Computed values

BaAu2BiSb [P4/nmm, No. 129] by r2SCAN+rVV10 => colour CIELAB (L*) 76, colour CIELAB (a*) 0.00, colour CIELAB (b*) 0.00, colour CIELAB (C*) 0.00
Na2CaBiH [P4/mmm, No. 123] by DFT (r2SCAN) => distance to the next valence band 0.00 eV
Ti2Co2Ga [Immm, No. 71] by DFT (r2SCAN) => mean Bader charge (Ti) 1.32 e, mean Bader charge (Co) -1.17 e, mean Bader charge (Ga) -0.29 e
CaMg3 [P63/mmc, No. 194] by DFT (r2SCAN) => absorption of a small sphere in water (400 to 700 nm) 23 μm²/μm³, absorption of a small sphere in water (700 to 1350 nm) 2.3 μm²/μm³
LaCo3Sn2 [P63/mmc, No. 194] by DFT (r2SCAN) => volume 19.6 Å³/atom
K3ErY2O6 [C2/m, No. 12] by DFT (r2SCAN) => formation energy -3.04 eV/atom
HfPd7As2 [I4/mmm, No. 139] by DFT (r2SCAN) => states at the Fermi level 0.46 per eV per atom
Rb2LiPCl6 [Fm-3m, No. 225] by r2SCAN+rVV10 => distance to the next valence band 1.02 eV
ScFeP [P-62m] by DFT (r2SCAN) => shear modulus 96.3 GPa, Young's modulus 231 GPa, Poisson ratio 0.20, density 5.16 g/cm³, hydrostatic bulk modulus 129 GPa, universal anisotropy index 0.17
SrIrSi [P213] by DFT (r2SCAN) => absorption of a small sphere in water (400 to 700 nm) 17 μm²/μm³, absorption of a small sphere in water (700 to 1350 nm) 8.8 μm²/μm³
Tl2FeCl2F2 [C2/m] by r2SCAN+U+rVV10 shifted to the HSE06 gap => refractive index at long wavelengths 1.99, electronic permittivity 3.97, refractive index at 589 nm 2.05, birefringence at long wavelengths 0.039, birefringence at 589 nm 0.050, Abbe number 22
InSnF6 [Fm-3m] by DFT (r2SCAN) => unscreened plasma energy of free electrons 2.89 eV, lowest plasmon 1.55 eV, interband onset 1.59 eV, width of clear window above plasmon 0.04 eV, sunlight absorbed by an opaque piece 62 %, daylight through a 10 nm film 86 %
Y2Ru2Zn15 [R-3m, No. 166] by DFT (r2SCAN) => permittivity at 633 nm (ε1) -8.5, permittivity at 633 nm (ε2) 25
Ta2NiPt [P4mm, No. 99] by DFT (r2SCAN) => states at the Fermi level per eV per atom of its element (Ta 5d) 0.42, states at the Fermi level per eV per atom of its element (Ni 3d) 0.24, states at the Fermi level per eV per atom of its element (Pt 5d) 0.17
ZrTi2Pd4As4 [Pm, No. 6] by DFT (r2SCAN) => states at the Fermi level 0.15 per eV per atom
HfVMo [Imma, No. 74] by DFT (r2SCAN) => states at Fermi level with spin-orbit coupling 1.07 per eV per atom